compound & symmetry & system & theory & result \\
\hline
YLuB4C4 & P4/m & V_{C}⁰ center, simulation box of 40 atoms & r2SCAN & mean outward NN displacement Δr around the defect 0.061 Å; maximum displacement of a host atom from its unrelaxed position 0.513 Å \\
Ge3N4 (germanium nitride) & I-43d & Sn_{Ge} center, site fraction 1/12 & MACE-MPA-0 (machine-learned potential) & substitutional energy 0.71 eV \\
(010)-oriented Al3PAs2 surface & Imm2 & 18.0 Å thick & PW91 & calculated lowest direct band-gap energy E_dir 1.525 eV \\
PbMgSeTe & R3m & Mg_{i}⁰ center, simulation box of 28 atoms & r2SCAN & calculated largest spacing between adjacent energy levels near the Fermi level 0.698 eV; calculated energy separation between the highest filled and lowest empty states 0.000 eV \\